First-principles data

| compound | symmetry | case | method | remark | result |
|---|---|---|---|---|---|
| gas-phase ion-pair dissociation e⁻ + GeBr4 → GeBr3⁺ + Br⁻ + e⁻ | - | - | B2GP-PLYP-D3(BJ)//ωB97X-D3(BJ) | not checked against measurements | 0 K thermochemical limit for the reaction 7.89 eV |
| the gas-phase dissociative ionization e⁻ + AlH2Cl → AlH2⁺ + Cl + 2 e⁻ | - | - | B2GP-PLYP-D3(BJ)//ωB97X-D3(BJ) | not checked against measurements | 0 K thermochemical limit for the reaction 12.14 eV |
| clean (001) surface of C54-TiSi2 | - | reaction aniline → NHPh* + H* (by N-H scission, with further changes of bonds), slab cell with a surface area of 1.57 nm² | r²SCAN+rVV10 | other bonds change too; the slab has a lower form | N–H separation at the saddle point for the bond that breaks 1.41 Å; lower limit of the transition-state imaginary frequency 1068 cm^-1; ΔZPE‡ relative to the separated reactants -0.16 eV |
| am-Ga2O3 | - | O atom (bonded to 3 Ga; 2.43 Å from the defect) at an O vacancy (charge +2; the missing O was bonded to 4 Ga; nearest metals Ga at 1.9 Å, Ga at 2.1 Å, Ga at 2.4 Å, Ga at 2.6 Å and Ga at 3.1 Å) | r2SCAN meta-GGA | not checked against measurements; a learned potential made the glass; without the cell's charged background, about 0.2 eV higher per unit of positive charge; with the core hole its sign may differ | initial-state O 1s binding energy relative to the average for oxygen in the defect-free film 0.34 eV; change in the atom's initial-state O 1s binding energy on introducing the defect 0.47 eV |
| bare Mo(110) | - | surface Mo atom (bonded to 10 Mo, and to 3 C and Pt of the adsorbate; 0.2 Å above the adsorbate-free surface's top heavy atom) beside the adsorbed product of the step Pt(MeCp)Me3 → Pt(MeCp)Me2* + Me*, coverage 0.89 per nm² | RPBE ΔSCF on r²SCAN+rVV10 geometries | its lab check passed, but had no case like this; the product may have lower forms | Mo 3d5/2 core-electron binding energy (CEBE) from EF on a scale anchored to one measured line 228.16 eV; Mo 3d5/2 BE shift from the substrate signal 0.27 eV |
| beta-Si3N4 | P63/m | interstitial Ir, net spin 1 μB at charge -2 and 0 μB at charge -3, in a metastable form at charge -3 | r²SCAN + one-dimensional multiphonon theory with HSE06 coupling | one charge is never the lowest (negative U); the repulsion is overstated; such values missed their lab check badly, and real capture can be far faster | direct MPE electron capture cross section at room temperature (initial charge -2) 2.9e-22 cm² |
| gaseous SiHF2Br | - | name: bromodifluorosilane | B2GP-PLYP-D3(BJ)//ωB97X-D3(BJ) | - | first vertical ionization energy 11.68 eV; IP_ad 11.11 eV |
| interstitial H in amorphous In-Ga-Zn oxide (In:Ga:Zn = 5:1:3) | - | charge -1, as a hydroxyl whose O is bonded to Ga at 1.89 Å, In at 2.16 Å, with the next O 1.67 Å from H | r2SCAN meta-GGA | a learned potential made the glass; this method's wavenumbers just missed their lab check | harmonic wavenumber of the O–H stretching mode 2842 cm^-1; O-H bond length 1.010 Å; Bader net charge on hydrogen 0.62 e |
| amorphous In-Ga-Zn-O (In:Ga:Zn = 10:1:1) | - | In atom (bonded to 6 O; 2.83 Å from the defect) at interstitial H (charge -1; as a hydroxyl; nearest metals In at 2.6 Å, In at 2.7 Å, In at 2.7 Å, In at 2.8 Å and In at 2.9 Å) | LAK on r²SCAN geometries | such values missed their lab check, which had only other elements; a learned potential made the glass; it may ionize in a larger cell; metals trap two of the electrons, and in HSE06 such forms are almost never as stable as charge +1 | ¹¹⁵In NMR quadrupolar coupling parameter C_Q -190 MHz |
| reaction Al(C2H5)(Cp)* → Al(Cp)* + C2H5* on Al/Ni-terminated NiAl(110) | - | - | rev-vdW-DF2 | this method missed its lab check | activation barrier relative to the adsorbed reactant 0.29 eV |
| hydrogen-terminated (100) surface of Si0.5Ge0.5 in the 2×1 reconstruction, each dimer atom singly capped, following adsorption of 0.8 oxygen atoms per square nanometer | - | A = 1.23 nm² per surface cell | r²SCAN+rVV10 | a rebuilt layer, which a real surface needn't reach; one random arrangement of the alloy | average Bader charge, before surface modification, on surface Si atoms that receive 1 added O 0.51 e; final-state mean Bader charge of surface silicon bonded to 1 added O 1.42 e; average length of intact back bonds to Ge and Si before modification, for surface Si that bonds to 1 added O 2.401 Å; post-modification mean length of intact back-bonds to Ge and Si at surface Si sites with 1 added O 2.389 Å |
| electron-impact ion-pair formation of Sn⁺ and H⁻ from gas-phase SnH | - | - | PBE0-D3(BJ)//ωB97X-D3(BJ) | not checked against measurements | 0 K thermochemical limit for the reaction 9.04 eV |
| wurtzite AlN with Mg on 8.33% of the cation sites and Zr on 8.33% of the cation sites | - | stress-free, one quasi-random Al40Mg4Zr4N48 cell, lowest unconstrained path found for polarization reversal in 48 formula units | r2SCAN meta-GGA | not checked against measurements | transition-state energy for polarization switching, relative to the initial polar state 78.2 meV per formula unit |
| isolated Mo adatom on Ir(111) | - | - | transition-state theory on r²SCAN+rVV10 | this method missed its lab check on barriers | surface-diffusion hop rate per path, lowest-barrier direction, 25 °C 710 s⁻¹; surface-diffusion hop rate per path, lowest-barrier direction, 100 °C 63000 s⁻¹; surface-diffusion hop rate per path, lowest-barrier direction, 250 °C 1.1e+07 s⁻¹; surface-diffusion hop rate per path, lowest-barrier direction, 400 °C 1.8e+08 s⁻¹ |
| dissociation of an isolated IrO2H2 molecule into IrO2H and H⁻ upon capture of a free electron | - | - | r²SCAN-D4//ωB97X-D3(BJ) | not checked against measurements | 0 K thermochemical limit for the reaction 1.35 eV |
| w-GaN:Y with Y at 8.33% of cation sites | - | (0001) film, +2% biaxial strain, one Ga44Y4N48 SQS, single-domain | r2SCAN meta-GGA | not checked against measurements | e33 1.35 C/m²; e31 -0.29 C/m²; e15 -0.17 C/m²; thin-film piezoelectric stress constant e31,f (clamped) -0.72 C/m² |
| SiO2(101) surface (α-cristobalite) bearing 4.9 OH/nm² as single silanols | - | reaction O-TaCl4* + H2O → O-TaCl3(OH)* + HCl (co-reactant's ligand exchange; following O-H* + TaCl5 → O-TaCl4* + HCl; the grafted Ta is bonded to one O and one OH of the surface), lateral cell area of 1.63 nm² | rev-vdW-DF2//r²SCAN+rVV10 | not checked against measurements | reactant adsorption energy (negative if bound) -1.13 eV; reaction energy from separated reactants to separated products 0.01 eV; reaction energy ΔE, separated reactants → separated products, at the most favorable site found -0.14 eV; product-complex energy relative to the separated reactants (products adsorbed, not yet desorbed) -0.38 eV; ΔE_des of the gaseous product 0.39 eV |
| amorphous In-Ga-Zn-O (In:Ga:Zn = 5:1:6) | - | Zn atom (bonded to 4 O; 3.57 Å from the defect) at an O vacancy holding one H (charge +1; as H on metal; the missing O was bonded to 1 In, 1 Ga and 2 Zn; nearest metals Ga at 1.8 Å, Zn at 2.0 Å, In at 2.1 Å, Zn at 2.7 Å and Zn at 3.0 Å) | r2SCAN meta-GGA | such values missed their lab check; a learned potential made the glass | ⁶⁷Zn quadrupolar coupling constant C_Q 8.4 MHz; η (EFG) 0.58 |
| monoclinic HfO2 | P21/c | interstitial H next to interstitial N, net spin 0 μB at charge +2 and 1 μB at charge +1, in a metastable form at charge +1 | HISS | one charge is never the lowest (negative U); from an extrapolated curve; such values missed their lab check | E(q = +1, Req of q = +2) − E(q = +1, Req of q = +1) 1.03 eV; electron–phonon coupling strength (Huang–Rhys factor) in charge state +1, from the geometry of charge state +2 27 |
| additional CH3 on Rh(111) already covered with 6.0 CH3/nm² | - | lateral cell area: 1.01 nm² | r²SCAN+rVV10//rev-vdW-DF2 | the same calculation in rev-vdW-DF2 missed its lab check on clean surfaces; the slab's lower magnetic state isn't used | adsorption energy E_ads (negative = bound) -1.94 eV; weakening of adsorption relative to the clean surface (positive if weaker) 0.19 eV |
| zircon-type ZrSiO4 | - | yttrium substitutional on zirconium | r2SCAN meta-GGA | - | Bader charge on Y for defect charge state q = -1 2.30 e |
| gaseous CH3CHF | - | name: 1-fluoroethyl radical | PBE0-D3(BJ)//ωB97X-D3(BJ) | this method's mean absolute error is over its lab check's limit | adiabatic electron affinity (AEA) -0.13 eV |
| amorphous InGaZnO4 of low density (5.24 g/cm³) | - | Ga atom (neighbours O at 1.85, 1.92, 1.99 and 2.00 Å; H at 1.65 Å; nearest metal In at 3.08 Å; 1.65 Å from the defect) at interstitial H (charge -1; as H on metal; nearest metals Ga at 1.6 Å, In at 2.0 Å, Ga at 2.9 Å, Ga at 3.1 Å and Ga at 3.1 Å) | r2SCAN meta-GGA | such values missed their lab check; a learned potential made the glass; usually not the lowest form at this charge | NQCC C_Q for Ga-71 -7.3 MHz; η (EFG) 0.85 |
| w-GaN:Sc with Sc at 50% of cation sites | - | (0001) film, +1% biaxial strain, one Ga24Sc24N48 SQS, single-domain | DFT (PBEsol) | the same calculation in r2SCAN+rVV10 missed its lab check | piezoelectric charge constant d33,f of a clamped film, perpendicular to the film plane 27.12 pm/V |
| Ta2O5 in non-crystalline form | - | one H2O molecule, at the bottleneck of one simulation cell, within a ring of 7 Ta and 7 O, centered 1.98 Å from the nearest atom of the unperturbed glass, shortest contact H···O 1.80 Å | r²SCAN+rVV10 | not checked against measurements; a learned potential made the glass; bonds of the glass change; for the intact gas, which may also react with the glass; one of the path's saddles is unconfirmed, so the barrier may be too low; a lower path may be missing | gas permeation barrier, taken as the maximum insertion energy along the easiest path through the glass with respect to the free gas 0.95 eV; percolation barrier for diffusion through the glass, measured from the deepest site 2.06 eV; ZPE correction to the permeation barrier 0.10 eV |
| cyclo[CH2CHCHCHCHCH] adsorbed on Mo/Si-terminated tetragonal MoSi2(110) | - | - | rev-vdW-DF2 | this method missed its lab check | formation energy (reference species: CH4(g), H2(g)) 5.19 eV |
| bare tungsten(110) | - | reaction Ru(EtCp)(dmpd) → C14H19Ru* + H* (by C-H scission; Ru(EtCp)(dmpd) = (2,4-dimethylpentadienyl)(ethylcyclopentadienyl)ruthenium), 1.13 nm² surface unit cell, gas-phase pressure of 10 Pa | transition-state theory on rev-vdW-DF2//r²SCAN+rVV10 | this method missed its lab check on sticking probabilities; crowded by its periodic images; from a constrained structure, not a true saddle; other bonds change too; the adsorbed molecule has a nearly broken bond; with estimated vibrations | lg(r_net / s⁻¹) per site, competing pathways excluded, T = 150 °C -10.1; lg(r_net / s⁻¹) per site, competing pathways excluded, T = 250 °C -5.4; lg(r_net / s⁻¹) per site, competing pathways excluded, T = 350 °C -2.2; lg(r_net / s⁻¹) per site, competing pathways excluded, T = 450 °C 0.1 |
| Te-substituted InAs (F-43m, 3.12% Te occupancy on the As site, 5.6×10²⁰ cm⁻³) | - | ordered neutral dopants, r2SCAN+rVV10 lattice parameters of the pristine host, spin-orbit coupling neglected | HSE06 on r²SCAN geometries | not checked against measurements | Ω_cell × rms electron–dopant matrix element Mkk′ for k and k′ 0.90 Å⁻¹ apart at 1.27 eV from the band edge 48 eV Å³ |
| F⁻ attack on the germanium model cluster GeF3-GeH3 with Ge–Ge bond rupture in aqueous solution | - | associative pathway, 3 additional explicit waters, etchant concentration 1 mol/L | PBE0-D3(BJ)/SMD//B3LYP-D4 | this method missed its lab check; ωB97M-V's barriers for Ge and SiGe are far above those from measured etch rates | largest free energy barrier at 25 °C measured from the reactants or any preceding minimum 138.3 kJ/mol; log10 of the reaction rate per bond in 1/s from the Eyring equation at 25 °C with 1 M etchant -11.4 |
| the gas-phase reaction Hdmap → CH3CHCHN(CH3)CH3 + H2O | - | Hdmap: 1-dimethylamino-2-propanol | optB88-vdW//PBE0-D3(BJ) | not checked against measurements | molar enthalpy of reaction at 298 K 33.6 kJ/mol |
| bixbyite indium(III) oxide | - | fluorine interstitial, defects of charge -1 at 1 × 10²⁰ cm⁻³, no scattering by free electrons or holes | PBEsol (partly with r²SCAN force constants) + T-matrix and Boltzmann transport | the same calculation in r2SCAN missed its lab check on dopants that give free carriers; the defect's scattering is probably a little low | lattice contribution to the thermal conductivity at 200 K 19.9 W m-1 K-1; lattice contribution to the thermal conductivity at 400 K 8.81 W m-1 K-1; lattice contribution to the thermal conductivity at 600 K 5.91 W m-1 K-1 |
| amorphous In-Ga-Zn oxide (In:Ga:Zn = 1:3:2) | - | In atom (bonded to 4 O and 1 H; to 5 O without the defect; 1.76 Å from the defect) at an O vacancy holding one H (charge -1; as H on metal; the missing O was bonded to 2 In and 1 Ga; nearest metals Ga at 1.8 Å, In at 1.8 Å, In at 2.0 Å, Ga at 3.2 Å and Ga at 3.2 Å) | HSE06 on r²SCAN geometries | such values missed their lab check, which had only other elements; a learned potential made the glass; it may ionize in a larger cell; metals trap two of the electrons, and in HSE06 such forms are almost never as stable as charge +1 | ¹¹⁵In NMR quadrupolar coupling parameter C_Q 252 MHz |